Simulation summary

SiH2(NMe2)2 adsorbed on Si(100)-(2×1), with one H on each dimer atom, coverage 0.85 per nm², intact / r2SCAN+rVV10 / deformation energy of the surface: 0.02 eV / deformation energy of the adsorbate: 0.01 eV / interaction energy of the deformed adsorbate and surface: -0.51 eV / nonlocal dispersion term of the adsorption energy: -0.39 eV
SiMe4 adsorbed on amorphous SiO2 with 4.1 Si-CH3 per nm², molecular adsorption, coverage 0.69 nm⁻² / r2SCAN+rVV10 (remark: one small patch, and a learned potential made the glass) / deformation energy of the surface: 0.01 eV / deformation energy of the adsorbate: 0.02 eV / interaction energy of the deformed adsorbate and surface: -0.39 eV / nonlocal dispersion term of the adsorption energy: -0.31 eV
Ta(NtBu)(NEt2)3 adsorbed on hydroxylated monoclinic HfO2(-111), with 2.3 terminal OH and 2.3 bridging OH per nm², molecular adsorption, coverage 0.57 nm⁻² / r2SCAN+rVV10 (remark: at best metastable, as a reacted form is lower in r2SCAN+rVV10) / deformation energy of the surface: 0.05 eV / deformation energy of the adsorbate: 0.08 eV / interaction energy of the deformed adsorbate and surface: -1.68 eV / nonlocal dispersion term of the adsorption energy: -1.05 eV
PCl₃ on clean α-Al₂O₃(0001), molecular adsorption, coverage 0.73 nm⁻² / r2SCAN+rVV10 (remark: at best metastable, as a reacted form is lower in r2SCAN+rVV10) / deformation energy of the surface: 0.10 eV / deformation energy of the adsorbate: 0.08 eV / interaction energy of the deformed adsorbate and surface: -1.00 eV / nonlocal dispersion term of the adsorption energy: -0.28 eV / zero-point energy change on adsorption: 0.03 eV / highest harmonic wavenumber of the adsorbate: 552 cm-1
ClF₃ on Ru(0001) bearing a (2×2) quarter layer of O at hcp sites, molecular adsorption, coverage 0.99 nm⁻² / r2SCAN+rVV10 (remark: partly dissociated, with a bond stretched by over 18%; at best metastable, as a reacted form is lower in r2SCAN+rVV10) / deformation energy of the surface: 0.12 eV / deformation energy of the adsorbate: 1.05 eV / interaction energy of the deformed adsorbate and surface: -2.33 eV / nonlocal dispersion term of the adsorption energy: -0.28 eV / zero-point energy change on adsorption: -0.02 eV / highest harmonic wavenumber of the adsorbate: 613 cm-1
pyridine adsorbed on TiN(111), with a full layer of O in the places of the next N, molecular adsorption, coverage 1.08 nm⁻² / r2SCAN+rVV10 (remark: an idealized termination; a bond of the surface opens) / deformation energy of the surface: 1.38 eV / deformation energy of the adsorbate: 0.05 eV / interaction energy of the deformed adsorbate and surface: -2.33 eV / nonlocal dispersion term of the adsorption energy: -0.19 eV